With r²SCAN, we obtain for SrPtAs2 (P2/m, No. 10) a nearest neighbours (Pt–As) of 2.50 Å and a nearest neighbours (Sr–As) of 3.09 Å. Calculations on Fe2NiAuN (P4/mmm, No. 123) with r²SCAN yield a nearest neighbours (Ni–N) of 1.93 Å, a nearest neighbours (Fe–N) of 1.95 Å and a nearest neighbours (Fe–Au) of 2.74 Å. Calculations on SrAg2GeSe2S2 (C2, No. 5) with r²SCAN yield a nearest neighbours (Ge–S) of 2.22 Å, a nearest neighbours (Ge–Se) of 2.36 Å, a nearest neighbours (Ag–S) of 2.49 Å and a nearest neighbours (Sr–Se) of 3.22 Å. Calculations on CsLaSiSe4 (P2_1, No. 4) with r²SCAN+rVV10 yield a nearest neighbours (Si–Se) of 2.24 Å, a nearest neighbours (La–Se) of 3.04 Å and a nearest neighbours (Cs–Se) of 3.57 Å. With r²SCAN, we obtain for ZrPd2P2 (P-3m1) a nearest neighbours (Pd–P) of 2.37 Å and a nearest neighbours (Zr–P) of 2.72 Å. Calculations on Rb2WAs2O9 (P-1, No. 2) with r²SCAN yield a nearest neighbours (As–O) of 1.63 Å, a nearest neighbours (W–O) of 1.73 Å and a nearest neighbours (Rb–O) of 2.79 Å. Calculations on NaRhUS3 (Cmcm, No. 63) with r²SCAN yield a nearest neighbours (Rh–S) of 2.32 Å, a nearest neighbours (U–S) of 2.69 Å and a nearest neighbours (Na–S) of 3.00 Å. Calculations on CaTiS3 (Pnma, No. 62) with r²SCAN yield a nearest neighbours (Ti–S) of 2.42 Å and a nearest neighbours (Ca–S) of 2.79 Å. With r²SCAN, we obtain for Pd6Zn5 (Immm, No. 71) a nearest neighbours (Pd–Zn) of 2.57 Å. With r²SCAN, we obtain for SrNi2GeN (Cmcm, No. 63) a nearest neighbours (Ni–N) of 1.81 Å, a nearest neighbours (Ni–Ge) of 2.45 Å and a nearest neighbours (Sr–N) of 2.63 Å. Calculations on Ca2MgNi4Ge3 (P-4m2) with r²SCAN yield a nearest neighbours (Ni–Ge) of 2.34 Å, a nearest neighbours (Mg–Ni) of 2.48 Å and a nearest neighbours (Ca–Ni) of 3.11 Å. Calculations on CdIr2O6 (P-31m, No. 162) with r²SCAN yield a nearest neighbours (Ir–O) of 1.96 Å and a nearest neighbours (Cd–O) of 2.31 Å. Calculations on SrPdAl (Pnma) with r²SCAN yield a nearest neighbours (Pd–Al) of 2.58 Å and a nearest neighbours (Sr–Pd) of 3.12 Å. With r²SCAN+rVV10, we obtain for Ba2CaBi2 (P-3m1, No. 164) a nearest neighbours (Ba–Bi) of 3.42 Å and a nearest neighbours (Ca–Bi) of 3.63 Å. With r²SCAN+rVV10, we obtain for Rb3LaSc2Se6 (C2/m, No. 12) a nearest neighbours (Sc–Se) of 2.76 Å, a nearest neighbours (La–Se) of 2.98 Å and a nearest neighbours (Rb–Se) of 3.30 Å. Calculations on SrLaPt (P4/mmm, No. 123) with r²SCAN yield a nearest neighbours (La–Pt) of 2.94 Å and a nearest neighbours (Sr–Pt) of 3.09 Å.